With r²SCAN ΔSCF on r²SCAN+rVV10 geometries, we obtain for a surface W atom (bonded to 10 W, and to C and Ru of the adsorbate; level with the adsorbate-free surface's top heavy atom) beside intact adsorbed RuCp2 on adsorbate-free W (110) facet (coverage 0.88 per nm²) (remark: its lab check passed, but had no case like this; partly dissociated, with a bond stretched by over 18%) an EB(W 4f7/2) (EF = 0, calibrated to one experimental line) of 31.32 eV, a ΔBE(W 4f7/2) vs. the substrate peak of -0.07 eV, a W 4f7/2 initial-state shift vs. the substrate line of 0.03 eV and a screening component of the substrate-referenced tungsten 4f7/2 binding-energy shift of -0.10 eV.